Calculated properties

r²SCAN+rVV10 gives the etch step (*O)2SnF2 + HF(g) → (*O)SnF3···*OH (HF adding across the Sn-O back bond; once the site has reacted with 1 HF; Sn in place of the reacting Si atom; the site also has a dative bond to *OH) on low-cristobalite SiO2(101) carrying 4.9 single silanol (≡Si–OH) sites per nm² (simulation cell of 1.63 nm²) (remark: charges from the smooth valence density) a Bader charge of the reacting O atom at the transition state of -1.46 e, a Bader charge of the reacting Sn atom at the transition state of 2.68 e, a Bader charge of the reacting F atom at the transition state of -0.74 e and a Bader charge of the reacting H atom at the transition state of 0.70 e.